Simulation summary

formula & case & theory & remark & result \\
\hline
the reaction cyclo[CH(Si)CHCHCHCH]* → (Cp)* + Si* on Si-terminated CoSi2(111) & - & harmonic transition-state theory on RPBE//rev-vdW-DF2 & - & log10 of the forward rate constant in s⁻¹ (200 °C) 3.1; log10 of the forward rate constant in s⁻¹ (300 °C) 4.7; log10 of the forward rate constant in s⁻¹ (400 °C) 5.9; log10 of the backward rate constant in s⁻¹ (300 °C, per site at unit coverages) 10.3 \\
CH$_{2}$CHC* dissociation to CHCHC* + H* on the TiN(100) surface exposing both N and Ti & - & harmonic transition-state theory on rev-vdW-DF2 & this method missed its lab check on barriers & log10 of the forward rate constant in s⁻¹ (200 °C) 0.9; log10 of the forward rate constant in s⁻¹ (300 °C) 3.0; log10 of the forward rate constant in s⁻¹ (400 °C) 4.4; log10 of the backward rate constant in s⁻¹ (300 °C, per site at unit coverages) 10.3 \\
reaction Mo(CH3)Cp2Cl* + H* → MoCp2Cl* + CH4* on Mo(110) & - & harmonic transition-state theory on rev-vdW-DF2 & this method missed its lab check on barriers; the barrier may be far too high, as the path may not begin at the reactant's lowest pose & log10 of the forward rate constant in s⁻¹ (200 °C, per site at unit coverages) -11.3; log10 of the forward rate constant in s⁻¹ (300 °C, per site at unit coverages) -7.1; log10 of the forward rate constant in s⁻¹ (400 °C, per site at unit coverages) -4.1; log10 of the backward rate constant in s⁻¹ (300 °C, per site at unit coverages) -5.0 \\
the reaction N2H4* → 2 NH2* on Ru(0001) precovered with 1.9 (EtCp) per nm² & 1.59 nm² cell & harmonic transition-state theory on rev-vdW-DF2 & this method missed its lab check on clean surfaces' barriers & log10 of the forward rate constant in s⁻¹ (200 °C) 10.9; log10 of the forward rate constant in s⁻¹ (300 °C) 11.3; log10 of the forward rate constant in s⁻¹ (400 °C) 11.6; log10 of the backward rate constant in s⁻¹ (300 °C, per site at unit coverages) -5.5 \\
the reaction AlH(CH3)2Cl* + Ir(CO)3* → Al(CH3)2Cl* + IrH(CO)3* on Al/Ir-terminated IrAl(110) & - & harmonic transition-state theory on optB88-vdW//rev-vdW-DF2 & the same calculation in rev-vdW-DF2 missed its lab check on barriers; a bond is so stretched that an adsorbate may be little more than its pieces & log10 of the forward rate constant in s⁻¹ (200 °C, per site at unit coverages) 2.1; log10 of the forward rate constant in s⁻¹ (300 °C, per site at unit coverages) 4.0; log10 of the forward rate constant in s⁻¹ (400 °C, per site at unit coverages) 5.3 \\
reaction Al(Me-amd)* → Al* + Me-amd* on Ni(111) & Me-amd: N,N'-dimethylacetamidinate & harmonic transition-state theory on r2SCAN+rVV10//rev-vdW-DF2 & the same calculation in rev-vdW-DF2 missed its lab check on barriers; DFT didn't follow the whole path & log10 of the forward rate constant in s⁻¹ (200 °C) 0.6; log10 of the forward rate constant in s⁻¹ (300 °C) 2.3; log10 of the forward rate constant in s⁻¹ (400 °C) 3.6; log10 of the backward rate constant in s⁻¹ (300 °C, per site at unit coverages) 10.0 \\
reaction cyclo[C(CCH)CCHCHCH]* → cyclo[C(C)CCHCHCH]* + CH* on Ni/Si-terminated NiSi(111) & - & harmonic transition-state theory on rev-vdW-DF2 & this method missed its lab check on barriers; a much lower path may exist & log10 of the forward rate constant in s⁻¹ (200 °C) -8.3; log10 of the forward rate constant in s⁻¹ (300 °C) -4.5; log10 of the forward rate constant in s⁻¹ (400 °C) -1.9 \\
reaction Ir(MeCp)(cod)* → Ir(MeCp)* + cod* on Ir(111) & cod: 1,5-cyclooctadiene & harmonic transition-state theory on optB88-vdW//rev-vdW-DF2 & the same calculation in rev-vdW-DF2 missed its lab check on barriers; DFT didn't follow the whole path & log10 of the forward rate constant in s⁻¹ (200 °C) -3.7; log10 of the forward rate constant in s⁻¹ (300 °C) -0.7; log10 of the forward rate constant in s⁻¹ (400 °C) 1.5; log10 of the backward rate constant in s⁻¹ (300 °C, per site at unit coverages) -18.6; log10 of the reaction probability per collision from the gas (300 °C) -6.5 \\